Computed values

Formula	Symmetry	Case	Theory	Remark	Valence band maximum below the vacuum level [eV]
BiGaSnTe	R3m	sheet, 2 layers	OFR2	doubtful	3.90
S4Se6Sn3Ti2	Cm	2D sheet, 2L	HSE06+D3(BJ)	doubtful	6.34